First-principles data

At the DD-r2SCANH with spin-orbit coupling level, calcium magnesium tungstate (R3) shows a calculated bandgap energy of 5.81 eV.